## hexagonal GaN, Hᵢ-Nᵢ, charge +1, spin 1/2, about C1 symmetry, nucleus: Ga with 4 N at 1.95 to 1.97 Å, 2.91 Å from the atom with the most spin
r2SCAN on HSE06 geometries results
remark: the isotropic part lacks core polarization; in a test radical the isotropic part was over 25% off the all-electron value
isotropic ⁶⁹Ga hyperfine coupling a: -12.0 MHz
axial ⁶⁹Ga hyperfine coupling b (A∥ = a + 2b): 0.81 MHz

## beta-Ga₂O₃, F_{O}-V_{Ga}, charge +1, spin 3/2, on the Ga site with 4 O at a mean 1.84 Å and the O site with 3 Ga at a mean 1.91 Å, about Cs symmetry, nucleus: Ga with 6 O at 1.91 to 2.06 Å, 3.42 Å from the atom with the most spin, mean of 2 alike
r2SCAN on HSE06 geometries results
remark: the ground state is unsure; the isotropic part lacks core polarization; in a test radical the isotropic part was over 25% off the all-electron value
isotropic ⁶⁹Ga hyperfine coupling a: -33.5 MHz
axial ⁶⁹Ga hyperfine coupling b (A∥ = a + 2b): 0.40 MHz